Relaxed structures from a DFT study of cleavage through a sheet of interstitial N in the (111) plane of Si (Fd-3m); 1.95 N per nm² or 1 per 4 primitive cells of the plane, neutral cell, cut between atomic planes 2.36 Å apart

They can include metastable forms, forms that only their symmetry keeps from distorting, and reference structures, such as a clean host or a free molecule. Many lattices were held, and may come from another functional. Learned potentials proposed many of the starting structures, and made any amorphous part.

A slab (1 N and 48 Si atoms), relaxed in r2SCAN with the first 16 atoms held:
49
Lattice="7.6933 0 0 3.8467 6.6626 0 0 0 29" pbc="T T F"
Si 3.844 0.002 12.532
Si 7.691 0.002 12.532
Si 5.767 3.333 12.532
Si 9.614 3.333 12.532
Si 1.921 1.113 13.317
Si 5.767 1.113 13.317
Si 3.844 4.444 13.317
Si 7.691 4.444 13.317
Si 1.921 1.113 15.673
Si 5.767 1.113 15.673
Si 3.844 4.444 15.673
Si 7.691 4.444 15.673
Si 3.844 2.223 16.458
Si 7.691 2.223 16.458
Si 5.767 5.554 16.458
Si 9.614 5.554 16.458
Si 3.843 1.143 5.858
Si 7.69 1.143 5.855
Si 1.919 0.016 6.335
Si 5.767 0.015 6.335
Si 5.766 4.504 7.12
Si 9.613 4.503 7.119
Si 3.843 3.116 7.169
Si 7.689 3.116 7.168
Si 5.766 5.483 9.338
Si 9.614 5.483 9.336
Si 3.842 2.285 9.403
Si 7.689 2.284 9.401
Si 3.843 6.655 10.078
Si 7.691 6.655 10.077
Si 1.918 3.318 10.25
Si 5.767 3.318 10.25
Si 3.849 2.206 18.765
Si 5.703 5.519 18.832
Si 9.601 5.571 18.765
Si 7.745 2.255 18.921
Si 7.643 6.638 19.508
Si 7.64 0.004 19.631
Si 5.743 3.291 19.629
Si 2.045 3.408 19.684
N 3.902 0.04 21.216
Si 5.19 3.052 21.933
Si 2.975 3.944 21.903
Si 11.006 6.309 21.935
Si 5.119 0.739 22.293
Si 8.785 2.853 22.714
Si 7.025 6.288 22.749
Si 1.148 0.636 23.236
Si 6.896 4.018 23.216

A slab (1 N and 48 Si atoms), relaxed in r2SCAN with the first 16 atoms held:
49
Lattice="7.6933 0 0 3.8467 6.6626 0 0 0 29" pbc="T T F"
Si 3.844 0.002 12.532
Si 7.691 0.002 12.532
Si 5.767 3.333 12.532
Si 9.614 3.333 12.532
Si 1.921 1.113 13.317
Si 5.767 1.113 13.317
Si 3.844 4.444 13.317
Si 7.691 4.444 13.317
Si 1.921 1.113 15.673
Si 5.767 1.113 15.673
Si 3.844 4.444 15.673
Si 7.691 4.444 15.673
Si 3.844 2.223 16.458
Si 7.691 2.223 16.458
Si 5.767 5.554 16.458
Si 9.614 5.554 16.458
Si 3.844 1.143 5.857
Si 7.69 1.143 5.859
Si 1.921 0.015 6.335
Si 5.767 0.015 6.335
Si 5.767 4.503 7.118
Si 9.614 4.503 7.12
Si 3.844 3.115 7.17
Si 7.69 3.117 7.169
Si 5.767 5.485 9.334
Si 9.614 5.484 9.337
Si 3.845 2.285 9.405
Si 7.691 2.285 9.403
Si 3.844 6.655 10.078
Si 7.69 6.654 10.078
Si 5.768 3.321 10.25
Si 1.921 3.319 10.25
Si 3.83 2.233 18.779
Si 5.819 5.527 18.757
Si 7.67 2.18 18.866
Si 9.642 5.597 18.866
Si 9.593 3.347 19.53
Si 3.824 0.031 19.619
Si 5.734 3.34 19.619
Si 3.959 6.6 19.691
N 1.989 3.293 21.239
Si 3.246 0.293 21.936
Si 5.222 3.71 21.936
Si 4.846 6.089 21.922
Si 3.195 2.602 22.333
Si 6.833 0.506 22.821
Si 8.942 3.719 22.761
Si 8.788 5.982 23.238
Si 6.904 2.735 23.259

A slab (1 N and 48 Si atoms, net moment 1 μB), relaxed in r2SCAN with the first 16 atoms held:
49
Lattice="7.6933 0 0 3.8467 6.6626 0 0 0 29" pbc="T T F"
Si 0 0 12.532
Si 3.847 0 12.532
Si 1.923 3.331 12.532
Si 5.77 3.331 12.532
Si 1.923 1.11 13.317
Si 5.77 1.11 13.317
Si 3.847 4.442 13.317
Si 7.693 4.442 13.317
Si 1.923 1.11 15.672
Si 5.77 1.11 15.672
Si 3.847 4.442 15.672
Si 7.693 4.442 15.672
Si 3.847 2.221 16.458
Si 7.693 2.221 16.458
Si 5.77 5.552 16.458
Si 9.617 5.552 16.458
Si 3.847 1.141 5.852
Si 7.694 1.14 5.853
Si 1.924 0.015 6.337
Si 5.77 0.015 6.338
Si 5.77 4.501 7.118
Si 9.617 4.501 7.118
Si 3.847 3.113 7.168
Si 7.694 3.111 7.169
Si 5.771 5.482 9.335
Si 9.616 5.482 9.336
Si 3.847 2.284 9.402
Si 7.693 2.283 9.404
Si 3.847 6.651 10.077
Si 7.693 6.654 10.077
Si 1.924 3.317 10.25
Si 5.77 3.317 10.25
Si 7.681 2.284 18.804
Si 5.738 5.547 18.783
Si 9.636 5.545 18.777
Si 3.854 2.138 18.909
Si 7.685 0.058 19.528
Si 1.948 3.342 19.583
Si 5.742 3.361 19.627
Si 7.69 6.507 19.671
Si 7.685 0.285 21.852
Si 9.481 3.886 21.88
Si 7.703 5.445 21.882
Si 5.871 3.815 21.956
Si 3.83 4.769 22.65
Si 1.429 1.789 22.894
Si 6.394 1.79 23.132
Si 4.232 0.739 23.203
N 2.878 1.517 23.676

A slab (1 N and 48 Si atoms, net moment 1 μB), relaxed in r2SCAN with the first 16 atoms held:
49
Lattice="7.6933 0 0 3.8467 6.6626 0 0 0 29" pbc="T T F"
Si 3.844 0.002 12.532
Si 7.691 0.002 12.532
Si 5.767 3.333 12.532
Si 9.614 3.333 12.532
Si 1.921 1.113 13.317
Si 5.767 1.113 13.317
Si 3.844 4.444 13.317
Si 7.691 4.444 13.317
Si 1.921 1.113 15.673
Si 5.767 1.113 15.673
Si 3.844 4.444 15.673
Si 7.691 4.444 15.673
Si 3.844 2.223 16.458
Si 7.691 2.223 16.458
Si 5.767 5.554 16.458
Si 9.614 5.554 16.458
Si 3.845 1.143 5.852
Si 7.691 1.143 5.854
Si 1.922 0.017 6.337
Si 5.768 0.017 6.337
Si 5.768 4.503 7.118
Si 9.615 4.503 7.119
Si 3.845 3.114 7.169
Si 7.691 3.115 7.169
Si 5.767 5.486 9.334
Si 9.615 5.484 9.337
Si 3.846 2.286 9.404
Si 7.692 2.286 9.403
Si 3.844 6.656 10.078
Si 7.691 6.654 10.078
Si 5.769 3.322 10.25
Si 1.922 3.319 10.25
Si 3.816 2.24 18.78
Si 5.822 5.524 18.757
Si 7.669 2.179 18.866
Si 9.642 5.596 18.865
Si 9.578 3.355 19.541
Si 3.824 0.038 19.614
Si 5.727 3.334 19.613
Si 3.961 6.597 19.683
N 1.974 3.3 21.251
Si 3.234 0.299 21.928
Si 5.208 3.713 21.928
Si 4.846 6.087 21.909
Si 3.188 2.603 22.327
Si 6.85 0.491 22.848
Si 8.945 3.718 22.785
Si 6.894 2.719 23.22
Si 8.789 5.996 23.209

A slab (1 N and 48 Si atoms, net moment 1 μB), relaxed in r2SCAN with the first 16 atoms held:
49
Lattice="7.6933 0 0 3.8467 6.6626 0 0 0 29" pbc="T T F"
Si 3.844 0.002 12.532
Si 7.691 0.002 12.532
Si 5.767 3.333 12.532
Si 9.614 3.333 12.532
Si 1.921 1.113 13.317
Si 5.767 1.113 13.317
Si 3.844 4.444 13.317
Si 7.691 4.444 13.317
Si 1.921 1.113 15.673
Si 5.767 1.113 15.673
Si 3.844 4.444 15.673
Si 7.691 4.444 15.673
Si 3.844 2.223 16.458
Si 7.691 2.223 16.458
Si 5.767 5.554 16.458
Si 9.614 5.554 16.458
Si 3.845 1.142 5.855
Si 7.691 1.143 5.85
Si 1.92 0.017 6.339
Si 5.768 0.017 6.338
Si 5.768 4.503 7.119
Si 9.614 4.503 7.119
Si 3.844 3.115 7.169
Si 7.69 3.114 7.168
Si 5.767 5.484 9.337
Si 9.615 5.483 9.336
Si 3.844 2.286 9.404
Si 7.69 2.284 9.401
Si 3.844 6.655 10.078
Si 7.692 6.655 10.077
Si 1.919 3.318 10.25
Si 5.768 3.319 10.25
Si 3.85 2.199 18.765
Si 5.697 5.516 18.831
Si 9.594 5.575 18.766
Si 7.749 2.257 18.92
Si 7.632 6.635 19.515
Si 7.637 0.007 19.627
Si 5.745 3.288 19.626
Si 2.051 3.411 19.675
N 3.876 0.035 21.225
Si 5.181 3.044 21.929
Si 2.971 3.942 21.893
Si 10.987 6.305 21.929
Si 5.102 0.735 22.289
Si 8.794 2.863 22.755
Si 7.017 6.282 22.768
Si 1.131 0.642 23.212
Si 6.889 4.004 23.209
